Simulation summary

- WTi2Pt [P4/mmm]: rev-vdW-DF2 density of states N(E) averaged over approximately EF ± 0.2 eV 0.634 states/eV per atom, mean Fermi velocity ⟨vF⟩ 3.919 10⁵ m/s